DFT results

When the (11-20) face of TiTaW (No. 156) (slab thickness = 9.0 Å) is calculated with r2SCAN meta-GGA, the mean distance to the closest neighbouring atom is 2.651 Å, the film thickness measured between the outermost atomic centers is 6.676 Å and the minimum nearest-neighbour distance is 2.626 Å.

When a (010)-oriented slab of Hg3ZnS4 (thickness: approx. 8 Å, indexing: ordered cell, substitution: Te for outermost S) is calculated with DFT (PBEsol), the mean distance to the closest neighbouring atom is 2.438 Å, the z_max − z_min of the atomic positions is 7.627 Å and the distance from a substituted site to the nearest host atom in the film is 2.554 Å.